Computed values

Task: estimate the r²SCAN result for SeO3 [No. 63] (at 4 GPa).
Answer: mean electron mass 0.57 electron masses

Q: What does vdW-DF-cx give for CdSiP2 chalcopyrite (-2.4% uniaxial strain along [110], other dimensions held)?
A: The mean electron mass is 0.33 electron masses.

Task: estimate the GLLB-SC result for TlLi2BiCl6 [R-3].
Answer: mean electron mass 0.97 electron masses

Q: What does DFT-LDA give for LiCdBN2 [No. 119]?
A: The mean electron mass is 0.46 electron masses.

Q: What does HSE give for GaAlPAs [P3m1]?
A: The mean electron mass is 0.26 electron masses.

Task: estimate the r²SCAN result for Li2InGaSe2Te2 [P1].
Answer: mean electron mass 0.18 electron masses

Task: estimate the r²SCAN result for SrZrTeO6 [No. 149].
Answer: mean electron mass 0.58 electron masses

Q: What does DFT-LDA give for LiNbRhTl [No. 216]?
A: The mean electron mass is 0.34 electron masses.